| crystal | symmetry | case | theory | result |
|---|---|---|---|---|
| HgLiAs | #62 | start: HSE06 | G0W0@HSE06 with spin-orbit coupling | class margin from G₀W₀ quasiparticle energies 0.53 eV; signed inversion gap at the G0W0 level (negative when bands are inverted) -0.53 eV; persistent inversion energy in the single-shot GW approximation -0.53 eV |
| NbFeCaSrO₆ | #15 | - | r²SCAN | crystal density 5.10 g/cm3; E_hull (compound itself excluded from the hull) 23 meV/atom; atomization energy per atom 6.05 eV per atom |
| Ga₅BaSi₃ | #129 | - | r²SCAN | cell volume per atom 22.4 A^3/atom |
| VAl₃O₇ | #146 | - | r²SCAN | cell volume per atom 9.5 A^3/atom |
| RbLuSb2O7 | Imma | - | r²SCAN | ΔEf -2.15 eV per atom |
| Fe₂Li₃SbO₆ | #8 | - | r2SCAN+U | modulus of elasticity in shear 52 GPa; tensile modulus 134 GPa |
| CsHgBi | Cmcm | - | HSE06 | calculated minimum vertical gap between the valence and conduction bands 1.11 eV; bandgap calculated with spin–orbit coupling (SOC) 1.06 eV |
| Be₂SbO₃F | #146 | - | r2SCAN+rVV10 | modulus of elasticity in shear 44 GPa; tensile modulus 115 GPa |